DFT results

1. Co3 Ge3 Mo1 Si1 (P1): WC density of electronic states g(E) within roughly 0.4 eV on either side of the Fermi level 0.845 states/eV per atom
2. Nb1 Pt1 S1 Se1 Te2, isolated sheet: rSCAN density of electronic states g(E) within roughly 0.4 eV on either side of the Fermi level 0.483 states/eV per atom
3. GeSi7 (C2/m): r2SCAN-L density of electronic states g(E) within roughly 0.4 eV on either side of the Fermi level 0.461 states/eV per atom
4. Ag3 Yb5 (Fmmm): DFT-PBEsol (remark: doubtful) density of electronic states g(E) within roughly 0.4 eV on either side of the Fermi level 6.794 states/eV per atom
5. Pt3Ni5GeSi3 (Pm), neutral Ge-on-Si antisite (next to 6 Ni and 3 Pt), 24-atom cell: DFT (LDA) density of electronic states g(E) within roughly 0.4 eV on either side of the Fermi level 0.254 states/eV per atom
6. Pt3 Ti5 (Cmmm): DFT (LDA) density of electronic states g(E) within roughly 0.4 eV on either side of the Fermi level 1.327 states/eV per atom
7. NbCoSi (Pnma): DFT (LDA) density of electronic states g(E) within roughly 0.4 eV on either side of the Fermi level 0.547 states/eV per atom
8. Ca1 O3 Ru1 (P6322), yttrium at the calcium position (Y_Ca), on 1 of 6 sublattice sites: DFT-PBEsol density of electronic states g(E) within roughly 0.4 eV on either side of the Fermi level 0.572 states/eV per atom
9. Ta2MoVS8 (Pmm2): rVV10 density of electronic states g(E) within roughly 0.4 eV on either side of the Fermi level 0.448 states/eV per atom, spin polarisation near the Fermi level -11.84 %, largest local spin magnetic moment μ_spin 1.101 μB
10. α-SnO (P4/nmm), Tl substituting for Sn, 12.5% Tl: rVV10 density of electronic states g(E) within roughly 0.4 eV on either side of the Fermi level 0.135 states/eV per atom
11. Ag1 Pd12 Sn3 (P4/mmm): DFT-PBEsol density of electronic states g(E) within roughly 0.4 eV on either side of the Fermi level 0.706 states/eV per atom
12. Al2 Fe1 Ir2 Pd1 Ti2 (P-4m2), indium at the iridium position (In_Ir) (8-fold site), on 1 of 8 sublattice sites: DFT-PBEsol density of electronic states g(E) within roughly 0.4 eV on either side of the Fermi level 0.535 states/eV per atom, spin polarisation near the Fermi level 27.32 %, total magnetic moment per cell 2.322 μB, largest local spin magnetic moment μ_spin 0.874 μB
13. Pd6 Sn1 Te2 (P31m), selenium at the tellurium position (Se_Te), on 1 of 12 sublattice sites: DFT-PBEsol density of electronic states g(E) within roughly 0.4 eV on either side of the Fermi level 0.435 states/eV per atom
14. Ag8 Cu1 In3 (P3m1): DFT-HSE06 density of electronic states g(E) within roughly 0.4 eV on either side of the Fermi level 0.243 states/eV per atom
15. MgPdGa (I4mm), neutral Mg vacancy, 27-atom cell: SCAN+rVV10 density of electronic states g(E) within roughly 0.4 eV on either side of the Fermi level 0.307 states/eV per atom
16. Ag2 Co1 Ni3 Sb8 (Cm): DFT-r2SCAN density of electronic states g(E) within roughly 0.4 eV on either side of the Fermi level 0.430 states/eV per atom
17. Sn1 Y6 Zn5 (Immm): HISS density of electronic states g(E) within roughly 0.4 eV on either side of the Fermi level 0.506 states/eV per atom
18. Al3 Ni1 Rh1 Ru1 (P4mm): vdW-DF3-opt2 density of electronic states g(E) within roughly 0.4 eV on either side of the Fermi level 0.321 states/eV per atom
19. Ir2 Ni1 Zr1 (P4/mmm), hafnium at the zirconium position (Hf_Zr), 25% Hf substitution: DFT-PBEsol density of electronic states g(E) within roughly 0.4 eV on either side of the Fermi level 0.775 states/eV per atom
20. Al3 Ge2 Ru1 Zr3 (P31m), silicon at the germanium position (Si_Ge), on 1 of 6 sublattice sites: optB88-vdW density of electronic states g(E) within roughly 0.4 eV on either side of the Fermi level 0.545 states/eV per atom
21. rock-salt HfC (Fm-3m), F substituting for C, 3.7% F: GAM density of electronic states g(E) within roughly 0.4 eV on either side of the Fermi level 0.178 states/eV per atom
22. Mo1 Nb3 (Fm-3m), manganese at the molybdenum position (Mn_Mo), on 1 of 8 sublattice sites: DFT-PBEsol density of electronic states g(E) within roughly 0.4 eV on either side of the Fermi level 1.042 states/eV per atom
23. Ta14SiGe (Cmmm): r2SCAN+rVV10 density of electronic states g(E) within roughly 0.4 eV on either side of the Fermi level 0.891 states/eV per atom
24. Hf1 S2 Se2 Ti1 (Pm): SCAN density of electronic states g(E) within roughly 0.4 eV on either side of the Fermi level 0.114 states/eV per atom